C<sub>15</sub>H<sub>13</sub>ClO<sub>5</sub> [P-1, #2] | r²SCAN+rVV10 shifted to the HSE06 gap | refractive index at long wavelengths: 1.81 | electronic permittivity: 3.27 | refractive index at 589 nm: 1.90 | birefringence at long wavelengths: 0.463 | birefringence at 589 nm: 0.610 | Abbe number: 9.9
CsPaH<sub>2</sub>F<sub>8</sub> [P-3, #147] | r²SCAN shifted to the HSE06 gap | refractive index at long wavelengths: 1.45 | electronic permittivity: 2.11 | refractive index at 589 nm: 1.46 | birefringence at long wavelengths: 0.034 | birefringence at 589 nm: 0.034 | Abbe number: 76
CaAg<sub>2</sub>MnBr<sub>6</sub> [R-3, #148] | r²SCAN+U+rVV10 shifted to the HSE06 gap | refractive index at long wavelengths: 1.96 | electronic permittivity: 3.83 | refractive index at 589 nm: 2.00 | birefringence at long wavelengths: 0.021 | birefringence at 589 nm: 0.024 | Abbe number: 28
LuSeBr [Pmmn, #59] | r²SCAN+rVV10 shifted to the HSE06 gap | refractive index at long wavelengths: 2.24 | electronic permittivity: 5.02 | refractive index at 589 nm: 2.35 | birefringence at long wavelengths: 0.180 | birefringence at 589 nm: 0.241 | Abbe number: 15